compound & symmetry & method & result & observed \\
\hline
tetragonal CsRb2CdBr5 & I4/mcm, tetragonal & r²SCAN+rVV10 & effective mass of electrons in the (001) plane 0.51 mₑ; electron effective mass along c 0.44 mₑ & - \\
monoclinic Cs2LiMnCl6 & C2/m, monoclinic & r²SCAN+U+rVV10 & effective electron mass in the b direction 1.5 mₑ; electron effective mass at 3° from the a axis 17 mₑ; electron effective mass in a direction tilted 3 degrees from the perpendicular to the ab plane 24 mₑ & - \\
ScSnF5 & Immm & r²SCAN & electron effective mass along a 0.63 mₑ; effective electron mass in the b direction 0.73 mₑ; electron effective mass along c 3.8 mₑ & - \\
monoclinic Ca6AsP2Cl3 & C2/m, monoclinic & r²SCAN+rVV10 & electron effective mass at 3° from the a axis 0.47 mₑ; effective electron mass in the b direction 0.48 mₑ; electron effective mass in a direction tilted 3 degrees from the perpendicular to the ab plane 0.50 mₑ & - \\
monoclinic Rb2SrCeTe4 & P2/m, monoclinic & r²SCAN+rVV10 & effective electron mass in the b direction 11 mₑ & - \\
orthorhombic AgTeO4 & Pca21, orthorhombic & r²SCAN & electron effective mass along a 1.8 mₑ; effective electron mass in the b direction 2.3 mₑ; electron effective mass along c 3.8 mₑ & - \\
Sr2PbO4-type cadmium orthostannate & - & r²SCAN & effective electron mass in the b direction 0.18 mₑ; electron effective mass along c 0.19 mₑ; electron effective mass along a 0.20 mₑ & Cd2SnO4 (phase not stated): electron mass 0.34 m_e (film, 298 K, degenerate n-type, sputtered, method of four coefficients), electron mass 0.22 m_e (film, 2.8e+20 carriers per cm³, degenerate n-type, varies with carrier density) \\
trigonal Cs2AmF6 & P-3m1, trigonal & r²SCAN & effective mass of electrons in the (001) plane 47 mₑ & - \\